DFT results

compound & case & functional & remark & reaction threshold energy from thermochemistry at 0 K [eV] \\
\hline
the gas-phase dissociative electron attachment e⁻ + TMDSO → (CH3)2SiHOSiH(CH2)CH3⁻ + H & parent molecule: 1,1,3,3-tetramethyldisiloxane & r²SCAN-D4//ωB97X-D3(BJ) & not checked against measurements & 2.92 \\